When gaseous P(NEtMe)2(OH) (name: bis(ethylmethylamino)(hydroxy)phosphine) is calculated with PBE0-D3(BJ)//ωB97X-D3(BJ) (remark: not checked against measurements), the vertical IE is 7.52 eV and the adiabatic ionisation potential (AIP) is 6.94 eV.
When gaseous Ni(NMe2)2 (name: bis(dimethylamido)nickel) is calculated with CCSD(T)//ωB97X-D3(BJ) (remark: not checked against measurements; a ground state's spin is unsure), the vertical IE is 6.84 eV, the adiabatic ionisation potential (AIP) is 6.78 eV, the vertical electron affinity is 1.44 eV and the adiabatic electron affinity is 1.53 eV.
When gaseous S(NMe2)2 (name: bis(dimethylamido)sulfur) is calculated with B2GP-PLYP-D3(BJ)//ωB97X-D3(BJ) (remark: not checked against measurements), the vertical IE is 8.08 eV and the adiabatic ionisation potential (AIP) is 7.17 eV.
When gaseous Cu(nacnac)(OH2) (name: aqua(N,N'-dimethyl-2,4-pentanediiminato)copper) is calculated with B2GP-PLYP-D3(BJ)//ωB97X-D3(BJ) (remark: not checked against measurements; spin-contaminated), the vertical IE is 6.44 eV.
We ran r2SCAN-D4//ωB97X-D3(BJ) on gaseous MgCp(vinyl) (name: (cyclopentadienyl)(vinyl)magnesium) (remark: not checked against measurements) and found that its vertical IE is 8.39 eV and its adiabatic ionisation potential (AIP) is 7.96 eV.
When gaseous Cr(CO)5(PH3) (name: pentacarbonyl(phosphine)chromium) is calculated with B2GP-PLYP-D3(BJ)//ωB97X-D3(BJ) (remark: not checked against measurements; the double hybrid and the other functionals disagree), the vertical IE is 8.83 eV and the adiabatic ionisation potential (AIP) is 8.70 eV.
When gaseous Mg(OAc)2 (name: bis(acetato)magnesium) is calculated with CCSD(T)//ωB97X-D3(BJ) (remark: not checked against measurements), the vertical IE is 11.20 eV and the adiabatic IE with rearrangement upon ionization is 10.07 eV.
We ran PBE0-D3(BJ)//ωB97X-D3(BJ) on gaseous Se(tBu)2 (name: bis(tert-butyl)selenium) and found that its vertical IE is 7.65 eV.
We ran PBE0-D3(BJ)//ωB97X-D3(BJ) on gaseous MnEt(CO)5 (name: pentacarbonyl(ethyl)manganese) (remark: not checked against measurements; the double hybrid and the other functionals disagree) and found that its vertical IE is 8.53 eV and its adiabatic ionisation potential (AIP) is 8.00 eV.
We ran ωB97M-V//ωB97X-D3(BJ) on gaseous Fe(iPr-amd)2 (name: bis(N,N'-diisopropylacetamidinato)iron) (remark: not checked against measurements) and found that its vertical IE is 6.36 eV and its adiabatic ionisation potential (AIP) is 6.12 eV.
When gaseous Ti(NHMe)(NMe2)3 (name: tris(dimethylamido)(methylamido)titanium) is calculated with r2SCAN-D4//ωB97X-D3(BJ) (remark: not checked against measurements), the vertical IE is 6.90 eV, the adiabatic ionisation potential (AIP) is 6.52 eV, the adiabatic electron affinity is 0.08 eV and the vertical photodetachment energy of the anion is 0.52 eV.
When gaseous SbPhCl2 (name: dichloro(phenyl)antimony) is calculated with CCSD(T)//ωB97X-D3(BJ) (remark: not checked against measurements), the vertical IE is 9.59 eV, the adiabatic ionisation potential (AIP) is 9.03 eV, the vertical electron affinity is 0.35 eV, the adiabatic electron affinity is 1.69 eV and the vertical photodetachment energy of the anion is 3.29 eV.